According to transition-state theory on ωB97M-V//r2SCAN+rVV10, the reaction O-H* + MoOF4 → O-MoF4(OH)* on amorphous SiO2 with 4.1 OH per nm² (1.45 nm² cell, gas at 10 Pa) (remark: r2SCAN+rVV10 missed its lab check on sticking probabilities; one patch of a glass that a learned potential made; the slab has a lower form; with estimated vibrations) has a log10[k(250 °C)/s⁻¹] for the adsorbed precursor state reacting of 4.0.
At the transition-state theory on ωB97M-V//r2SCAN+rVV10 level, the reaction O-[C4H12NSi]* + HfCl4 → O-HfCl3* + [C4H12NSi]Cl at a full inhibitor layer of bis(dimethylamino)dimethylsilane (bound by SiMe2(NMe2)2 + H* → SiC4H12N* + C2H7N; 2.0 per nm²), less one molecule per cell, on β-Si3N4(0001) with 6.0 OH and 6.0 NH per nm² (1.50 nm² cell, gas at 10 Pa) (remark: not checked against measurements; the slab has a lower form; with estimated vibrations) shows a log10[k(250 °C)/s⁻¹] for the adsorbed precursor state reacting of -20.8.
According to transition-state theory on optB88-vdW//r2SCAN+rVV10, the reaction [C2H3O2]* + HfCp(OMe)3 → OMe* + [C2H3O2]Hf(C5H5)(OMe)2* (HfCp(OMe)3 = (cyclopentadienyl)trimethoxohafnium) at a full inhibitor layer of acetic acid (bound by AcOH → C2H3O2* + ½ H2; 7.4 per nm²), less one molecule per cell, on bare W(110) surface (1.48 nm² cell, gas at 10 Pa) (remark: not checked against measurements; from a constrained structure, not a true saddle; with estimated vibrations) has a log10[k(250 °C)/s⁻¹] for the adsorbed precursor state reacting of -38.0.
According to transition-state theory on ωB97M-V//r2SCAN+rVV10, the reaction O-H* + Hf(NMe2)4 → O-Hf(NMe2)3* + HNMe2 (Hf(NMe2)4 = tetrakis(dimethylamido)hafnium) at a full inhibitor layer of aniline (bound by aniline + OH* → C6H6N* + H2O; 4.5 per nm²), less one molecule per cell, on amorphous Al2O3 surface with an OH density of 7.2 nm⁻² (1.11 nm² cell, gas at 10 Pa) (remark: not checked against measurements; from a constrained structure, not a true saddle; one patch of a glass that a learned potential made; the slab has a lower form; with estimated vibrations) has a log10[k(250 °C)/s⁻¹] for the adsorbed precursor state reacting of -29.4.
According to transition-state theory on HSE06-D3(BJ)//r2SCAN+rVV10, the reaction GaMe3 → GaMe2* + Me* (GaMe3 = trimethylgallium) on amorphous HfO2 surface with an OH density of 6.7 nm⁻² (1.19 nm² cell, gas at 10 Pa) (remark: r2SCAN+rVV10 missed its lab check on sticking probabilities; one patch of a glass that a learned potential made; with estimated vibrations) has a log10[k(250 °C)/s⁻¹] for the adsorbed precursor state reacting of 4.8.
At the transition-state theory on rev-vdW-DF2//r2SCAN+rVV10 level, the reaction Ru(C6H6)(chd) → Ru(chd)* + C6H6* (Ru(C6H6)(chd) = (benzene)(1,3-cyclohexadiene)ruthenium) at a full inhibitor layer of (dimethylamino)trimethylsilane (bound by SiMe3(NMe2) → SiC5H14N* + ½ H2; 1.9 per nm²) on bare Ru(0001) surface (1.57 nm² cell, gas at 10 Pa) (remark: not checked against measurements; from a constrained structure, not a true saddle; the inhibitors move aside, over an unknown barrier; the top may be a constrained point on the way into the layer; with estimated vibrations) shows a log10[k(250 °C)/s⁻¹] for the adsorbed precursor state reacting of 7.0.
According to transition-state theory on rev-vdW-DF2//r2SCAN+rVV10, the reaction MoO2Cl2 → MoOCl2* + O* at a full inhibitor layer of 3-hexyne (bound by hexyne → C6H9* + ½ H2; 3.3 per nm²) on bare Mo(110) (1.54 nm² cell, gas at 10 Pa) (remark: not checked against measurements; from a constrained structure, not a true saddle; the adsorbed precursor is ionized, so this holds only at about one per cell; the top may be a constrained point on the way into the layer; with estimated vibrations) has a log10[k(400 °C)/s⁻¹] for the adsorbed precursor state reacting of 3.7.